Simulation summary

compound; system; functional; remark; result
Si–O scission (cluster: Si(CH3)(OH)2-OSiH3, model for: low-k OSG, etchant: aq. HF2⁻); 4 additional explicit water molecules, 1 M etchant, associative pathway, not the lowest path found; r2SCAN-D4/SMD//B3LYP-D4; this method missed its lab check; effective activation Gibbs energy at 25 °C (maximum rise above the lowest preceding minimum, reactants included) 49.8 kJ/mol
the aqueous cleavage of the Al-Sb bond of AlCl2(H2O)-SbH2 (a cluster model of AlSb) by acid hydrolysis with H3O⁺; 3 further explicit waters, etchant at 1 mol/L, an alternative to the lowest path found, hydrolysis; r2SCAN-D4/SMD//B3LYP-D4; "this method missed its lab check; the metal has fewer neighbors than in many solids, so may react far more easily than its film; the metal may hold too few waters; ωB97M-V's barriers on metals are below measured ones"; effective activation Gibbs energy at 25 °C (maximum rise above the lowest preceding minimum, reactants included) 39.2 kJ/mol
the aqueous cleavage of the Si-N bond of Si(OH)3-NH2 (a cluster model of silicon nitride) by HF2⁻; no further explicit waters, etchant at 1 mol/L, an alternative to the lowest path found, associative path; PBE0-D3(BJ)/SMD//B3LYP-D4; "this method missed its lab check; with so few waters the barrier may be far off; ωB97M-V's Si-N barriers are far below those from measured etch rates"; effective activation Gibbs energy at 25 °C (maximum rise above the lowest preceding minimum, reactants included) 57.4 kJ/mol
reaction of H2O2 with WO2(OH)–OWO2OH (model compound for WO3) in water that cleaves the W–O linkage but not the reagent's O–O bond; pathway other than the lowest located, new ligand first coordinates at the metal center, 3 additional waters treated explicitly, 1 molar etchant; ωB97M-V/C-PCM//B3LYP-D4; "this method missed its lab check; the metal has fewer neighbors than in many solids, so may react far more easily than its film; the metal may hold too few waters; ωB97M-V's barriers on metals are below measured ones; forms with a further bridge, which can be much lower, were left out"; effective activation Gibbs energy at 25 °C (maximum rise above the lowest preceding minimum, reactants included) 76.0 kJ/mol
oxidation of the Si–H bond in the SiGe cluster model SiH(GeH3)(OH)–H by H2O2 in aqueous solution; 3 additional explicit water molecules, 1 M etchant, stepwise oxidation; r2SCAN-D4/SMD//B3LYP-D4; this method missed its lab check; "effective activation Gibbs energy at 25 °C (maximum rise above the lowest preceding minimum, reactants included) 70.0 kJ/mol; log10 of the Eyring rate constant per bond (s⁻¹) at 25 °C and 1 M etchant 0.5"
the aqueous cleavage of the Si-Ge bond of Si(OH)-Ge at a corner of a ten-atom cage cut from silicon and capped with H, as on a (111) face, with Si elsewhere (a cluster model of SiGe) by F⁻; 3 further explicit waters, etchant at 1 mol/L, associative path; ωB97M-V/C-PCM//B3LYP-D4; "this method missed its lab check; ωB97M-V's barriers for Ge and SiGe are far above those from measured etch rates"; "effective activation Gibbs energy at 25 °C (maximum rise above the lowest preceding minimum, reactants included) 46.2 kJ/mol; log10 of the Eyring rate constant per bond (s⁻¹) at 25 °C and 1 M etchant 4.7"
the aqueous cleavage of the Al-O bond of Al(OH)F(H2O)-OAl(OH)2(H2O) (a cluster model of Al2O3) by HF with H3O⁺; 3 further explicit waters, etchant at 1 mol/L, its parts already together, a path on which the metal first binds the new group; r2SCAN-D4/SMD//B3LYP-D4; "this method missed its lab check; the metal has fewer neighbors than in many solids, so may react far more easily than its film; the metal may hold too few waters; ωB97M-V's barriers on metals are below measured ones; forms with a further bridge, which can be much lower, were left out"; "effective activation Gibbs energy at 25 °C (maximum rise above the lowest preceding minimum, reactants included) 36.1 kJ/mol; lg(k/s⁻¹) per bond from Eyring theory at 25 °C and c(preassociated etchant) = 1 mol/L 6.5"
Ge-Cl cleavage by HCl(aq) in Ge(OH)3-Cl; associative route in 1 M pre-associated etchant with 3 extra explicit solvent waters; PBE0-D3(BJ)/SMD//B3LYP-D4; this method missed its lab check; "effective activation Gibbs energy at 25 °C (maximum rise above the lowest preceding minimum, reactants included) 23.7 kJ/mol; lg(k/s⁻¹) per bond from Eyring theory at 25 °C and c(preassociated etchant) = 1 mol/L 8.6"
oxidation of the Si–Ge bond in SiH(GeH3)(OH)-GeH3 (a cluster model of SiGe) by aqueous H2O2 in the presence of NH3; 3 additional explicit water molecules, 1 M preassociated etchant, stepwise oxidation; ωB97M-V/C-PCM//B3LYP-D4; "this method missed its lab check; ωB97M-V's barriers for Ge and SiGe are far above those from measured etch rates"; "effective activation Gibbs energy at 25 °C (maximum rise above the lowest preceding minimum, reactants included) 49.1 kJ/mol; lg(k/s⁻¹) per bond from Eyring theory at 25 °C and c(preassociated etchant) = 1 mol/L 4.2"
Ge-Ge bond of the germanium cluster model GeH(GeH3)2-GeH3 undergoing oxidation by H2O2 plus HCl in aqueous solution; microsolvated by 3 additional waters, 1 M etchant with its components preassociated, oxidation in a single step; ωB97M-V/C-PCM//B3LYP-D4; "this method missed its lab check; probably too high, as this functional overestimates saddles with a long O-O bond; ωB97M-V's barriers for Ge and SiGe are far above those from measured etch rates"; "effective activation Gibbs energy at 25 °C (maximum rise above the lowest preceding minimum, reactants included) 157.0 kJ/mol; lg(k/s⁻¹) per bond from Eyring theory at 25 °C and c(preassociated etchant) = 1 mol/L -14.7"
aqueous cleavage of the Si-Si bond of SiF-Si at a corner of a ten-atom cage cut from silicon and capped with H, as on a (111) face (a cluster model of silicon) by HF with H3O⁺; associative route in 1 M pre-associated etchant with 3 extra explicit solvent waters; r2SCAN-D4/SMD//B3LYP-D4; this method missed its lab check; "effective activation Gibbs energy at 25 °C (maximum rise above the lowest preceding minimum, reactants included) 127.4 kJ/mol; lg(k/s⁻¹) per bond from Eyring theory at 25 °C and c(preassociated etchant) = 1 mol/L -9.5"
reaction in which water breaks the Si-F bond of aqueous Si(OH)3-F; no additional explicit H2O molecules, 1 mol/L etchant, associative route; ωB97M-V/SMD//B3LYP-D4; this method missed its lab check; "effective activation Gibbs energy at 25 °C (maximum rise above the lowest preceding minimum, reactants included) 130.0 kJ/mol; log10 of the pseudo-first-order Eyring rate constant per bond in s⁻¹ at 25 °C in pure water -10.0"
cleavage of the B–O bond in the borosilicate glass model cluster B(OH)2-OSi(OH)3 by aqueous HF; microsolvated with 1 extra H2O, 1 mol·L⁻¹ etchant, associative (via adduct); r2SCAN-D4/SMD//B3LYP-D4; this method missed its lab check; "effective activation Gibbs energy at 25 °C (maximum rise above the lowest preceding minimum, reactants included) 60.5 kJ/mol; log10 of the Eyring rate constant per bond (s⁻¹) at 25 °C and 1 M etchant 2.2"
rupture of the Si–N linkage upon H2PO4⁻ attack on Si(NH2)2(OH)–NH2 (a molecular model of silicon nitride) in aqueous media; 3 additional explicit water molecules, 1 M etchant, associative pathway, not the lowest path found; ωB97M-V/C-PCM//B3LYP-D4; "this method missed its lab check; ωB97M-V's Si-N barriers are far below those from measured etch rates"; effective activation Gibbs energy at 25 °C (maximum rise above the lowest preceding minimum, reactants included) 56.7 kJ/mol
cleavage of the Si–Ge bond by aqueous OH⁻ in the SiF3-Ge(SiH3)3 cluster model of SiGe; 3 additional explicit water molecules, 1 M etchant, associative mechanism; r2SCAN-D4/SMD//B3LYP-D4; "this method missed its lab check; rough, as its top isn't a saddle; ωB97M-V's barriers for Ge and SiGe are far above those from measured etch rates"; "effective activation Gibbs energy at 25 °C (maximum rise above the lowest preceding minimum, reactants included) 33.2 kJ/mol; log10 of the Eyring rate constant per bond (s⁻¹) at 25 °C and 1 M etchant 7.0"
the aqueous cleavage of the Si-Ge bond of Si(GeH3)2(OH)-GeH3 (a cluster model of SiGe) by HF with H3O⁺; 3 further explicit waters, etchant at 1 mol/L, its parts already together, an alternative to the lowest path found, associative path; ωB97M-V/SMD//B3LYP-D4; "this method missed its lab check; ωB97M-V's barriers for Ge and SiGe are far above those from measured etch rates"; effective activation Gibbs energy at 25 °C (maximum rise above the lowest preceding minimum, reactants included) 102.7 kJ/mol